Calculated properties

formula  space group  functional  calculated minimum direct band gap [eV]
Ba₃In₂Te₄  P3̄m1, no. 164  HSE06  1.87